Calculated properties

Task: estimate the DFT (r2SCAN) result for BiZrGe2O8 [I-4m2].
Answer: reflectance dip wavelength 440 nm and dip reflectivity R_dip 10 %